With HSE, we obtain for Mg6GeO8 (space group Fm-3m) (at 3 GPa) a computed minimum direct energy gap of 6.349 eV.
With HSE, we obtain for HgF2 (space group Pnma) (+3% uniaxial strain along [100]) a computed minimum direct energy gap of 2.624 eV, a strain energy of 2.903 meV atom⁻¹ and an applied uniaxial stress (σ > 0 for tension) of 1.903 GPa.